| Crystal | System | Theory | Remark | Result |
|---|---|---|---|---|
| the reaction CHNH2* → CHNH* + H* on Si-terminated tetragonal WSi2(112) | - | r2SCAN+rVV10//rev-vdW-DF2 | the same calculation in rev-vdW-DF2 missed its lab check; the surface itself rearranges | forward activation barrier from the adsorbed reactant 0.95 eV |
| vacant O site at the 180° domain wall lying in the (100) plane of the polar o-phase (Pca2₁) of HfO2 | with the tetragonal pattern reversed and the polar layers in register, charge 0, defect at (0.25, 0.25, 0.25) of the non-polar parent's cell, 4-fold O site, one defect per 51 Å² of wall, wall moving with oxygen crossing the cation plane | r2SCAN on r2SCAN+rVV10 geometries | not checked against measurements | easier-direction activation barrier for a domain-wall step across the defect 0.066 eV; barrier to the wall stepping through the defect in the less favourable direction 0.225 eV; maximum cumulative energy rise as the domain wall passes the defect, easier direction 0.225 eV; E_a for domain-wall motion past the defect (overall, hard direction) 0.225 eV; pristine-wall migration barrier for the same area of wall 0.090 eV |